Simulation summary

vanadium monoboride in I4₁/amd, no. 141, at p = 10 GPa by SG4 -> calculated bandgap energy 0.00 eV [experiment: VB (Cmcm) at ambient pressure: band gap 0 eV (metallic, no gap)]
Ge₆SiC in P3m1, no. 156, biaxially strained by -3.6% in the (0001) plane by DFT-PBEsol -> calculated bandgap energy 0.00 eV
HfTi3O8 in P422, on the lattice of HfZr3O8 by DFT-HSE06 -> calculated bandgap energy 3.31 eV
La₂Ni₃ in P3̄m1, no. 164 by DFT-PBEsol -> calculated bandgap energy 0.00 eV
MnHg₃Se₄ in P4̄3m, no. 215, biaxially strained by +1% in the (111) plane by r²SCAN+rVV10 -> calculated bandgap energy 0.00 eV
K₄Na₂PBi in P6̄m2, no. 187, cell parameters taken from K₄Na₂AsBi by mTASK -> calculated bandgap energy 2.47 eV
Ni₄In₃Sn₂Sb in P3m1, no. 156 by OFR2 -> calculated bandgap energy 0.00 eV
Ga₄BP₅ in R3m, no. 160 by DFT-HSE06 -> calculated bandgap energy 1.42 eV